DFT results

Within r2SCAN+U and HSE06, trigonal Li2MnF6 (#164) is found to have a total (electronic + ionic) dielectric constant of 7.3.
orthorhombic Ba2SrCaSb2O (#71) was studied in r2SCAN and r2SCAN+rVV10, where its total (electronic + ionic) dielectric constant equals 21.5.
trigonal GaSiAsTe (#156) was studied in r2SCAN and r2SCAN+rVV10, where its total (electronic + ionic) dielectric constant equals 10.7.
Within r2SCAN, BaAlGeH (P3m1) is found to have a total (electronic + ionic) dielectric constant of 18.0.
Within r2SCAN, monoclinic Lu2WO6 (#13) is found to have a total (electronic + ionic) dielectric constant of 20.6.
Within r2SCAN, triclinic BaCu2P2S6 (#2) is found to have a total (electronic + ionic) dielectric constant of 11.3.
monoclinic Al2Se3 (#9) was studied in r2SCAN, where its total (electronic + ionic) dielectric constant equals 8.4.
Within r2SCAN, defect chalcopyrite ZnGa2S4 (#82) is found to have a total (electronic + ionic) dielectric constant of 8.6.
orthorhombic CsH (#63) was studied in r2SCAN and r2SCAN+rVV10, where its total (electronic + ionic) dielectric constant equals 9.3.
olivine Fe2SiS4 was studied in r2SCAN and HSE06, where its total (electronic + ionic) dielectric constant equals 11.1.
Within r2SCAN, IrTaO4 (I41md) is found to have a total (electronic + ionic) dielectric constant of 23.1.
α-BiTaO4 was studied in r2SCAN, where its total (electronic + ionic) dielectric constant equals 57.4. Experimentally, BiTaO4 (phase not stated) has a static permittivity of 43.5 (ceramic, microwave frequency).